monoclinic Na₄GaBr₅ (space group No. 12), with the lattice vectors of Na₄GaI₅
functional: OFR2
calculated band gap Eg: 3.59 eV

trigonal NbW₂Se₄Te₂ (space group No. 156)
functional: PBEsol+DMFT
calculated band gap Eg: 0.00 eV